a search for hops corrected in HSE06 (with a learned potential, which alone relaxed some or all structures) predicts that alpha-Li2O (ion: Li, by: vacancy, directions: 1) has a migration barrier for Li by vacancies along the easiest path, by HSE06 of 0.27 eV.